GGA-PBEsol gives atomic B_ads on the (0001) face of ruthenium in P63/mmc (unreconstructed, with the A step (close-packed, with a square microfacet), on the vicinal (01-19) surface with terraces 10.5 Å wide on average, between A and B steps in turn, one B per 8.1 Å of step, with B in the terrace's middle, in an fcc hollow, bonded to 3 Ru of the terrace) a Δz above the unrelaxed top layer of the terrace of 1.21 angstrom and a d_min(B-Ru) of 2.02 angstrom.